Simulation summary

crystal, symmetry, method, energy of formation [eV/atom]
cubic TiVF₆, No. 225, r2SCAN+U, -3.44
monoclinic Sn₃GeO₅, No. 4, DFT (r2SCAN), -1.47